Computed values

harmonic transition-state theory on optB88-vdW//rev-vdW-DF2 gives the reaction MoO(CH3)Cl2* → Mo(CH3)Cl2* + O* on Mo(110) (remark: the same calculation in rev-vdW-DF2 missed its lab check on barriers; a bond is so stretched that an adsorbate may be little more than its pieces; an earlier saddle may be higher; further bonds break past the saddle) a log10(kf/s⁻¹) at 200 °C of 11.9, a log10(kf/s⁻¹) at 300 °C of 12.1 and a log10(kf/s⁻¹) at 400 °C of 12.2.
harmonic transition-state theory on r²SCAN+rVV10//rev-vdW-DF2 predicts that the H-transfer step from adsorbed BH2 to the Ru(0001) surface, BH2* → BH* + H* (remark: the same calculation in rev-vdW-DF2 missed its lab check on barriers) has a log10(kf/s⁻¹) at 200 °C of 11.8, a log10(kf/s⁻¹) at 300 °C of 12.2, a log10(kf/s⁻¹) at 400 °C of 12.5 and a log10 of the site-normalized backward rate constant in s⁻¹ at unit coverages, 300 °C of 11.3.